When Ti4Si3Ge (C2/m) is calculated with LDA, the electronic density of states near the Fermi level (within about 0.2 eV) is 0.593 states/eV per atom.

When NiAs-type SnCu (+2% (0001) biaxial strain) is calculated with HISS, the electronic density of states near the Fermi level (within about 0.2 eV) is 0.253 states/eV per atom and the average Fermi velocity is 14.08 10⁵ m/s.

We ran PBEsol on Pt5Pd (Cmmm) (+1.5% shear strain between [001] and [100]) and found that its electronic density of states near the Fermi level (within about 0.2 eV) is 1.768 states/eV per atom, its strain-induced change in total energy is 0.854 meV atom⁻¹ and its σ_shear is 1.249 GPa.

When indium antimonide (P21/m) is calculated with LDA (remark: doubtful), the electronic density of states near the Fermi level (within about 0.2 eV) is 0.420 states/eV per atom.

When Ta2WMo (Fm-3m) is calculated with HSE06, the electronic density of states near the Fermi level (within about 0.2 eV) is 0.659 states/eV per atom and the average Fermi velocity is 7.341 10⁵ m/s.

We ran LDA on Pd3TeS3Se2 (P3m1) and found that its electronic density of states near the Fermi level (within about 0.2 eV) is 0.412 states/eV per atom.

We ran r²SCAN-L on WP (I41md) and found that its electronic density of states near the Fermi level (within about 0.2 eV) is 0.543 states/eV per atom, its average Fermi velocity is 4.601 10⁵ m/s and its E − E(Pnma) is 9.65 meV atom⁻¹.

We ran WC on CrRu3 (Pm-3m) and found that its electronic density of states near the Fermi level (within about 0.2 eV) is 1.065 states/eV per atom and its average Fermi velocity is 4.419 10⁵ m/s.

When CaRh2GaSi (I4mm) (at a pressure of 10 GPa) is calculated with OFR2, the electronic density of states near the Fermi level (within about 0.2 eV) is 0.404 states/eV per atom.

We ran SCAN on Y2ZnAl (Imm2) and found that its electronic density of states near the Fermi level (within about 0.2 eV) is 0.782 states/eV per atom and its average Fermi velocity is 2.969 10⁵ m/s.

We ran BLYP on ε-dititanium nitride (P42/mnm) (uniaxially strained by +1.5% along [110], zero transverse strain) and found that its electronic density of states near the Fermi level (within about 0.2 eV) is 0.512 states/eV per atom.

When CaCu5-type SrPt5 is calculated with r²SCAN+rVV10+SOC, the electronic density of states near the Fermi level (within about 0.2 eV) is 0.560 states/eV per atom.

We ran PBEsol on Ti5In (P-62m) and found that its electronic density of states near the Fermi level (within about 0.2 eV) is 0.927 states/eV per atom, its G_Hill is 52.39 GPa, its E_Hill is 137.1 GPa, its C11 is 188.3 GPa, its C12 is 88.73 GPa and its C13 is 75.77 GPa.

When Pd3In (Pm-3m) (-0.75% (111) biaxial strain) is calculated with HSE06 (remark: doubtful: the k-mesh, or the interpolation on it, may be too coarse), the electronic density of states near the Fermi level (within about 0.2 eV) is 0.489 states/eV per atom.

When BaAuZn2Si (I4mm) is calculated with AM05, the electronic density of states near the Fermi level (within about 0.2 eV) is 0.368 states/eV per atom.

When L12 Ni3Ge (Pm-3m) is calculated with LAK, the electronic density of states near the Fermi level (within about 0.2 eV) is 0.639 states/eV per atom and the average Fermi velocity is 1.478 10⁵ m/s.